DFT results

Q: What does DFT-PBEsol give for substitutional Be on the In site (Be_{In}) in rock-salt indium monoselenide (Fm-3m, #225) (1 out of 16)?
A: The substitution energy is 0.5 eV.